Computed values

With transition-state theory on r2SCAN+rVV10 (no better than guessing on published processes), we obtain for the initial uptake of bis(ethylcyclopentadienyl)ruthenium with no inhibitor on pristine Cu(111) against a methylated amorphous SiO2 model of SiOCH bearing 2.8 Si-CH3 and 1.4 OH groups per nm² (precursor at 10 Pa) (remark: this method missed its lab check on sticking probabilities; first steps on ideal surfaces, not a film's selectivity; one patch of a glass that a learned potential made; the limits are for a further step that takes 1 s or no time; the slab may have a lower form; this approach missed its lab check on selectivity; uptake on Cu(111) may be too high; uptake on SiOCH may be too high) a log10 uptake-rate ratio, Cu(111) over SiOCH, at 150 °C (lower bound) of 16.4 and an upper bound on log10 of the uptake-rate ratio, Cu(111) to SiOCH, at 150 °C of 22.8.